Computed values

With r²SCAN, we obtain for Hf6NiP2 [P-62m] a colour CIELAB (L*) of 77, a colour CIELAB (a*) of 3, a colour CIELAB (b*) of 3 and a colour CIELAB (C*) of 4. With r²SCAN, we obtain for MoNi2Pt2 [C2/m] a colour CIELAB (L*) of 87, a colour CIELAB (a*) of -1, a colour CIELAB (b*) of 0.00 and a colour CIELAB (C*) of 1. With r²SCAN, we obtain for Nb4Si5Ta2 [Ibam] a colour CIELAB (L*) of 75, a colour CIELAB (a*) of 1, a colour CIELAB (b*) of -1 and a colour CIELAB (C*) of 1. With r²SCAN, we obtain for Cu2Si2Y [P4/nmm] a colour CIELAB (L*) of 76, a colour CIELAB (a*) of 0.00, a colour CIELAB (b*) of -3 and a colour CIELAB (C*) of 3.